Simulation summary

r2SCAN meta-GGA run on Y4Fe3B6 [C2/m, #12] finished: B–B nearest-neighbor distance = 1.78 angstrom, nearest-neighbour bond length d(Fe–B) = 2.15 angstrom, Fe–Fe nearest-neighbor distance = 2.47 angstrom, nearest-neighbour bond length d(Y–B) = 2.64 angstrom
r2SCAN meta-GGA run on MgIr2Al3 [Cmmm] finished: abs. cross section per particle volume (small sphere in water, 400–700 nm) = 32 μm²/μm³, abs. cross section per particle volume (small sphere in water, 700–1350 nm) = 10 μm²/μm³
r²SCAN with spin–orbit coupling run on Ag4ClF3 [Pmmn] finished: valence-band spin splitting = 0.00 meV, valence-band spin-splitting coefficient α = 0.00 eV Å, magnitude of the conduction-band spin splitting = 0.00 meV, k-linear conduction-band spin-splitting coefficient = 0.00 eV Å
r2SCAN meta-GGA run on Zr2TiAgO [P4/mmm, #123] finished: imaginary part of the interband dielectric function at 3 eV = 12, imaginary part of the interband dielectric function at 5 eV = 6.1
r2SCAN meta-GGA run on Zr8C4O [P-4m2, #115] finished: average volume of zirconium atoms by Bader partitioning = 16.6 Å^3, average volume of carbon atoms by Bader partitioning = 15.2 Å^3, average volume of oxygen atoms by Bader partitioning = 12.0 Å^3
r2SCAN meta-GGA run on CaMg2Pd [Cmcm, #63] finished: density of states at the Fermi level = 0.54 per eV per atom
HSE06 hybrid DFT run on silver hexachlororhenate (Ag2ReCl6) [R-3, #148] finished: calculated direct band gap = 2.69 eV
r2SCAN meta-GGA run on TiW3 [Immm, #71] finished: density of states at the Fermi level with spin-orbit coupling = 0.74 per eV per atom, SOC-corrected cohesive energy = 6.91 eV per atom